Calculated properties

SevenNet-0+D3(BJ) (machine-learned potential) run on ordered GaSe₀.₆₂₅S₀.₃₇₅ in P3m1, #156 finished: Voigt–Reuss–Hill shear modulus = 13.72 GPa, Hill Young's modulus E_H = 35.29 GPa, C11 = 73.44 GPa, C12 = 28.54 GPa, C13 = 7.02 GPa, C33 = 37.44 GPa
r2SCAN+D3(BJ) run on ZnSiN₂ in P6̄m2, #187 finished: Voigt–Reuss–Hill shear modulus = 76.64 GPa, Hill Young's modulus E_H = 205.8 GPa, C11 = 303.8 GPa, C12 = 224.0 GPa, C13 = 149.7 GPa, C33 = 310.3 GPa